Simulation summary

formula	space group	method	result
As4Fe3Mn	Pm	r²SCAN	plasma frequency 1.72 eV; rms Fermi velocity 2.44 ×10⁵ m/s; resistivity times mean free path 43.3 ×10⁻¹⁶ Ω m²; lowest plasma frequency 1.34 eV; highest plasma frequency 1.89 eV; resistivity times mean free path along best axis 35.3 ×10⁻¹⁶ Ω m²
C5H10BrN3O	P-1	r2SCAN+rVV10	distance to the next valence band 0.01 eV
FeGeO6Sb	P-31c	HSE	sizes of the largest moments within atomic spheres (Fe) 4.15 μB
O2Si	I-43m	r2SCAN+SOC	valence split off energy 0.016 eV; valence spin splitting 0.00 meV; conduction spin splitting 0.00 meV